First-principles data

| compound | case | functional | remark | ¹¹⁵In C_Q [MHz] |
|---|---|---|---|---|
| a-InGaZnO$_{4}$ (low density, 5.24 g/cc) | In atom (bonded to 5 O at 2.05 to 2.22 Å), sample 6, generated by quenching, no defect introduced | HSE06 on r²SCAN geometries | such values missed their lab check, which had only other elements; a learned potential made the glass | 163 |